Calculated properties

r2SCAN predicts that 193Ir Mössbauer spectroscopy of Al4Ir2Fe (R-3m, No. 166) has an Ir quadrupole splitting of 0.68 mm/s, a principal EFG component V_zz at the Ir site of 4.39 ×10²¹ V/m² and an EFG asymmetry parameter η at the Ir site of 0.00. r2SCAN gives 193Ir Mössbauer spectroscopy of Al3Ir2Y3 (Pnma, No. 62) an Ir quadrupole splitting of -2.30 mm/s, a principal EFG component V_zz at the Ir site of -13.3 ×10²¹ V/m² and an EFG asymmetry parameter η at the Ir site of 0.88. r2SCAN gives 193Ir Mössbauer spectroscopy of IrTiZr (Pnma, No. 62) an Ir quadrupole splitting of 3.28 mm/s, a principal EFG component V_zz at the Ir site of 21.2 ×10²¹ V/m² and an EFG asymmetry parameter η at the Ir site of 0.09. r2SCAN predicts that 193Ir Mössbauer spectroscopy of IrAgLi2F8 (Cmmm, No. 65) has an Ir quadrupole splitting of -6.12 mm/s, a principal EFG component V_zz at the Ir site of -36.1 ×10²¹ V/m² and an EFG asymmetry parameter η at the Ir site of 0.80. r2SCAN gives 197Au Mössbauer spectroscopy of AuMg2Sc (P4mm, No. 99) an Au quadrupole splitting of -0.99 mm/s, a principal EFG component V_zz at the Au site of -9.29 ×10²¹ V/m² and an EFG asymmetry parameter η at the Au site of 0.00. r2SCAN predicts that 197Au Mössbauer spectroscopy of GaAu4Cu4 (I4/mmm, No. 139) has an Au quadrupole splitting of 0.75 mm/s, a principal EFG component V_zz at the Au site of 7.04 ×10²¹ V/m² and an EFG asymmetry parameter η at the Au site of 0.11. r2SCAN predicts that 193Ir Mössbauer spectroscopy of IrRu2W (Cmcm, No. 63) has an Ir quadrupole splitting of -1.39 mm/s, a principal EFG component V_zz at the Ir site of -8.96 ×10²¹ V/m² and an EFG asymmetry parameter η at the Ir site of 0.21. r2SCAN predicts that the 197Au Mössbauer spectrum of Ba2AuZn2 (C2/m) has an Au quadrupole splitting of 2.98 mm/s, a principal EFG component V_zz at the Au site of 27.9 ×10²¹ V/m² and an EFG asymmetry parameter η at the Au site of 0.20.